{"formula": "KHfH2Cl8", "sg": "P-1", "xc": "DFT-HSE06", "calculated energy gap [eV]": 1.94}
{"formula": "Pt6RuNi", "sg": "C2/m, no. 12", "xc": "DFT-HSE06", "calculated energy gap [eV]": 0.00}
{"formula": "ordered Hg0.25Cd0.75S", "sg": "P-43m, no. 215", "xc": "DFT-HSE06", "calculated energy gap [eV]": 1.66}
{"formula": "Al5Ga", "sg": "Cmmm, no. 65", "xc": "DFT-r2SCAN", "calculated energy gap [eV]": 0.00}